Simulation summary

Compound, System, Theory, Remark, Transition-state Bader charge of the reacting Al atom [e], Transition-state Bader charge of the reacting O atom [e], Transition-state Bader charge of the reacting Hf atom [e], Transition-state Bader charge of the reacting N atom [e]
amorphous Al2O3 with 7.2 OH per nm², "reaction [C5H7O2]* + Hf(NMe2)4 → NMe2* + [C5H7O2]Hf(NMe2)3* (Hf(NMe2)4 = tetrakis(dimethylamido)hafnium) at a full inhibitor layer of acetylacetone (enol) (bound by Hacac + OH* → C5H7O2* + H2O; 3.6 per nm²), less one molecule per cell,, 1.11 nm² cell", r2SCAN+rVV10, an unconfirmed saddle; one patch of a glass that a learned potential made; the slab has a lower form, 2.59, -1.34, 2.42, -1.26